{"formula": "GaAlP2(001) surface", "sg": "P21/m", "case": "19.3 Å thick film", "xc": "r2SCAN+D4", "ionisation energy [eV]": 4.95}
{"formula": "Na2In2SiS6", "sg": "Cc", "case": "neutral In-on-Na antisite (5-fold site), 44-atom cell", "xc": "HSE06 hybrid DFT", "average outward displacement of the defect's nearest neighbors [Å]": 0.166, "maximum atomic displacement in the host lattice [Å]": 0.344}